HSE06+D3 gives H5NCl2 in Imm2 (+1.8% shear strain between [010] and [001]) a calculated band gap E<sub>g</sub> of 6.80 eV.

r2SCAN predicts that S<sub>6</sub>Se<sub>2</sub>Sn<sub>3</sub>Ti in C2, #5 (+0.8% biaxial strain in the (100) plane) has a strain energy of 0.511 meV/atom and a mean in-plane stress σ<sub>∥</sub> (positive = tensile) of 0.503 GPa.

PBEsol predicts that CuGa<sub>2</sub>In<sub>2</sub>O<sub>8</sub>Zn in Pm, #6 (+2% uniaxial strain along [010]) has a magnetization M of 0.07 μB/atom.

r2SCAN predicts that Ge<sub>2</sub>Si<sub>4</sub>Ta<sub>3</sub> in C2, #5 has a mean distance d<sub>avg</sub> of the 10 nearest atoms from the Ta site of 2.730 angstrom.

WC+SOC predicts that AuSi in P63/mmc has a N(E) within ~0.2 eV of E<sub>F</sub> of 0.396 states/eV per atom and an average band velocity magnitude at E<sub>F</sub> of 8.294 10⁵ m/s.

DD-RSH-CAM gives K4Cu2AsSb in Amm2 a calculated band gap E<sub>g</sub> of 1.95 eV.

SevenNet-l3i5+D3(BJ) (machine-learned potential) predicts that Ac<sub>2</sub>HfN<sub>2</sub>S<sub>2</sub> in I4/mmm, #139 (-1.5% uniaxial strain along [001]) has a uniaxial stress σ (positive in tension) of -3.611 GPa.

PET-MAD-S 1.6 (machine-learned potential) gives O<sub>3</sub>W in R-3c, #167 a bulk modulus K of 51 GPa. In experiments on O3W (P21/c), the bulk modulus is 27 GPa.

r2SCAN predicts that GaNi<sub>5</sub>P in P4/mmm, #123 (-1.6% biaxial strain in the (100) plane) has a mean atomic volume of 11.1 Å3/atom.

PBEsol predicts that Pb3HgS4 in P4/mmm has a formation energy from the elements of -0.41 eV atom⁻¹.

LDA gives zinc-blende SiSn (-0.75% biaxial strain in the (111) plane) an electron effective mass m* of 0.13 m_0.

PBEsol predicts that B1 NpS (+2.4% biaxial strain in the (001) plane, other dimensions held) has an average nearest-neighbor distance ⟨d<sub>NN</sub>⟩ of 2.698 angstrom, a shortest S–neighbor distance in the first coordination shell of 2.698 angstrom and a first-shell S bond distance (max.) of 2.762 angstrom.